Compound & Symmetry & Case & Theory & Result \\
\hline
As2S2Se & R3m, No. 160 & - & MACE-MPA-0+D3(BJ) (machine-learned potential) & lowest Γ-point phonon frequency excluding acoustic modes (imaginary reported as negative) 70.98 cm⁻¹ \\
Ga4BP5 & I-4m2 & - & DFT-PBEsol & lowest Γ-point phonon frequency excluding acoustic modes (imaginary reported as negative) 79.71 cm⁻¹; lattice thermal conductivity at 300 K, averaged over x, y and z 35.07 W/m-K; lattice thermal conductivity perpendicular to the c axis at 300 K 38.87 W/m-K; mean κ_lat of the monoisotopic crystal at T = 300 K 36.81 W/m-K \\
MgYAuGa & F-43m, No. 216 & - & WC & lowest Γ-point phonon frequency excluding acoustic modes (imaginary reported as negative) 88.30 cm⁻¹ \\
ordered In0.25Ga0.75Sb0.25As0.75 & Amm2, No. 38 & at 2 GPa & DFT (r2SCAN) & lowest Γ-point phonon frequency excluding acoustic modes (imaginary reported as negative) 46.32 cm⁻¹ \\
NbZr2CN2 & Imm2, No. 44 & - & PET-OMAD-S (machine-learned potential) & lowest Γ-point phonon frequency excluding acoustic modes (imaginary reported as negative) 169.7 cm⁻¹ \\
ordered Sn0.2Si0.8C & R3m, No. 160 & - & DFT-PBEsol & lowest Γ-point phonon frequency excluding acoustic modes (imaginary reported as negative) 99.50 cm⁻¹; mean clamped-ion dielectric constant 7.590; lattice thermal conductivity perpendicular to the c axis at 300 K 170.3 W/m-K; static refractive index n(0) averaged over directions 2.755 \\
Ga5NP4 & I-4, No. 82 & - & DFT (r2SCAN) & lowest Γ-point phonon frequency excluding acoustic modes (imaginary reported as negative) 122.4 cm⁻¹; lattice thermal conductivity at 300 K, averaged over x, y and z 74.86 W/m-K; lattice thermal conductivity perpendicular to the c axis at 300 K 74.22 W/m-K; phonon thermal conductivity along the c-axis at 300 K 76.15 W/m-K; mean κ_lat of the monoisotopic crystal at T = 300 K 79.32 W/m-K \\
K2FeGeTe4 & I-42m, No. 121 & uniaxially strained by +0.5% along [001] & DFT (r2SCAN) & lowest Γ-point phonon frequency excluding acoustic modes (imaginary reported as negative) -292.8 cm⁻¹ \\
Hf2InC & R3m & - & PET-OMAD-S (machine-learned potential) & lowest Γ-point phonon frequency excluding acoustic modes (imaginary reported as negative) 72.69 cm⁻¹ \\
SrPd4O8 & R-3m, No. 166 & - & DFT (r2SCAN) & lowest Γ-point phonon frequency excluding acoustic modes (imaginary reported as negative) -250.5 cm⁻¹ \\
Hf3TiGe2 & Fmm2 & - & DFT-PBEsol & lowest Γ-point phonon frequency excluding acoustic modes (imaginary reported as negative) 95.20 cm⁻¹ \\
LaAgOSe & P4/nmm, No. 129 & uniaxially strained by +1% along [001] & r2SCAN+D3(BJ)-ATM & lowest Γ-point phonon frequency excluding acoustic modes (imaginary reported as negative) 42.33 cm⁻¹; mean clamped-ion dielectric constant 6.729; static refractive index n(0) averaged over directions 2.594 \\